Calculated properties

Task: estimate the SevenNet-0 (machine-learned potential) result for lithium cadmium aluminum sulfide (LiCdAlS3) (No. 8) (remark: without LO-TO splitting).
Answer: ω_max(Γ) 443 cm-1